Calculated properties

According to r2SCAN+rVV10, anhydrous lithium hydroxide (LiOH) (P4/nmm, no. 129) has a magnetization M of 0.00 μB per atom.

According to r²SCAN, Ti5Si4 (Pnma) has a magnetization M of 0.00 μB per atom.